First-principles data

GaAl3Se4TeS in Pm by DFT (PBEsol) => ΔHf -0.7 eV atom⁻¹